{"formula": "Ni2Ag5F12", "sg": "C2/m", "xc": "r2SCAN+U and HSE06", "highest longitudinal-optic (LO) polar mode frequency [cm-1]": 478}
{"formula": "Ni4ZnO5", "sg": "Immm", "xc": "r2SCAN+U and HSE06", "highest longitudinal-optic (LO) polar mode frequency [cm-1]": 588}
{"formula": "ZrAgF6", "sg": "P-1", "xc": "r2SCAN and HSE06", "highest longitudinal-optic (LO) polar mode frequency [cm-1]": 646}
{"formula": "dissakisite CaLaMgAl2Si3O13H", "xc": "DFT (r2SCAN)", "highest longitudinal-optic (LO) polar mode frequency [cm-1]": 3318}
{"formula": "Hf2N2S", "sg": "Immm", "xc": "DFT (r2SCAN)", "highest longitudinal-optic (LO) polar mode frequency [cm-1]": 725}
{"formula": "VTi2O4", "sg": "Fdd2", "xc": "r2SCAN+U and HSE06", "highest longitudinal-optic (LO) polar mode frequency [cm-1]": 727}
{"formula": "Cu2SrBaO4", "sg": "Amm2", "xc": "r2SCAN and HSE06", "highest longitudinal-optic (LO) polar mode frequency [cm-1]": 669}
{"formula": "Ruddlesden–Popper Cr3Sr4O10", "xc": "r2SCAN+U and HSE06", "highest longitudinal-optic (LO) polar mode frequency [cm-1]": 761}